First-principles data

compound; space group; method; remark; result
Mg16GaAl12; I-43m; DFT-r2SCAN; -; E_f 0.00 eV per atom
double perovskite LiBa₂ReO₆; -; DFT-r2SCAN; without LO-TO splitting; highest Γ-point phonon frequency 810 cm^-1